DFT results

Al4CuCo2 [C2/m, no. 12] was studied in r2SCAN meta-GGA, where its density equals 5.089 g/cc, its average nearest-neighbor distance equals 2.436 Å, its a equals 10.31 Å, its b equals 2.752 Å, its cell parameter along the c axis equals 6.655 Å and its conventional unit-cell parameter β equals 91.92 degrees.
YIn2Ga2Sb5 [Immm] was studied in r2SCAN meta-GGA, where its D(E) averaged from about 0.2 eV below to about 0.2 eV above EF equals 0.620 states/eV per atom.
Pb2ZnWO6 (lead zinc tungstate) [I4/m, no. 87] (at 12 GPa) was studied in r2SCAN meta-GGA, where its volume per atom equals 12.0 Å3/atom.
AlNiIrMn [Pmmm, no. 47] was studied in DFT (PBEsol), where its D(E) averaged from about 0.2 eV below to about 0.2 eV above EF equals 0.441 states/eV per atom, its average Fermi velocity equals 4.055 10⁵ m/s, its spin polarisation in the vicinity of the Fermi level equals 8.67 %, its maximum spin magnetic moment on a single atom equals 3.404 μB, its E_MCA (positive: easy axis, negative: easy plane) equals -0.930 meV per atom and its uniaxial magnetocrystalline anisotropy constant Ku (positive for easy axis) equals -11.67 MJ/m³.